Simulation summary

At the r²SCAN level, CaPd3O4 (space group Pm-3n) shows a spectral position of the reflectivity minimum of 540 nm and a reflectance at the dip minimum of 31 %.
At the r²SCAN level, La₂RhGe₃ (space group P6/mmm, No. 191) shows a spectral position of the reflectivity minimum of 420 nm and a reflectance at the dip minimum of 41 %.
According to r²SCAN, La5Cu4Zn (space group P4/mmm) has a spectral position of the reflectivity minimum of 570 nm and a reflectance at the dip minimum of 53 %.
According to r²SCAN, PaRuAsH (space group P4/nmm, No. 129) has a spectral position of the reflectivity minimum of 570 nm and a reflectance at the dip minimum of 46 %.
According to r2SCAN+rVV10, Ac3SnN (space group Pm-3m) has a spectral position of the reflectivity minimum of 390 nm and a reflectance at the dip minimum of 39 %.
According to r²SCAN, Y₃Ir₃In₂Sn (space group Amm2, No. 38) has a spectral position of the reflectivity minimum of 600 nm and a reflectance at the dip minimum of 40 %.
At the r²SCAN level, NaTcRhP₂ (space group I-4m2, No. 119) shows a spectral position of the reflectivity minimum of 740 nm and a reflectance at the dip minimum of 41 %.
At the r²SCAN level, CaCuZnGe2 (space group I-4m2) shows a spectral position of the reflectivity minimum of 580 nm and a reflectance at the dip minimum of 42 %.
According to r²SCAN, Mg₂Ag₂Zn (space group C2/m, No. 12) has a spectral position of the reflectivity minimum of 610 nm and a reflectance at the dip minimum of 66 %.
At the r²SCAN level, Ba₂Ag₅Al₄Ge (space group Amm2, No. 38) shows a spectral position of the reflectivity minimum of 570 nm and a reflectance at the dip minimum of 52 %.
At the r²SCAN level, Hf₂CuAs₃ (space group P-4m2, No. 115) shows a spectral position of the reflectivity minimum of 410 nm and a reflectance at the dip minimum of 36 %.
According to r2SCAN+rVV10, BaSr₂In₂Sb₄ (space group C2/m, No. 12) has a spectral position of the reflectivity minimum of 670 nm and a reflectance at the dip minimum of 41 %.